DFT results

Ga3InO6 (Cm) / Meep, on r²SCAN with the gap of HSE06 / extinction ratio of the wire-grid polarizer at 193 nm 8.9 dB / wire grid polariser transmission at 193 nm 58 %
Zn3Ni2Si (Fd-3m) / r2SCAN / incompressibility 153 GPa